At the r2SCAN shifted to the HSE06 gap level, RhCuNa₂Cl₆ (space group R3, no. 146) shows a refractive index at long wavelengths of 2.44, an electronic permittivity of 5.93, a refractive index at 589 nm of 3.40, a birefringence at long wavelengths of 0.043, a birefringence at 589 nm of 0.150 and an onset of direct absorption at 1 per μm of 2.24 eV.
According to r2SCAN+rVV10, K₂Rb₂OAt₂ (space group I4/mmm, no. 139) has a quadrupole coupling size (K) of 11.1 MHz, a highest NQR line (K) of 5.57 MHz, a field gradient Vzz (O) of -0.87 ×10²¹ V/m², a field gradient's asymmetry (O) of 0.00, a quadrupole coupling size (O) of 0.539 MHz and a highest NQR line (O) of 0.162 MHz.
At the r2SCAN+rVV10 level, SrGe2Br6 (space group P21/c) shows a distance to the next valence band of 0.16 eV.
According to r2SCAN meta-GGA, RhCoLa₃ (space group P2₁/m, no. 11) has a net moment of 0.26 μB/atom.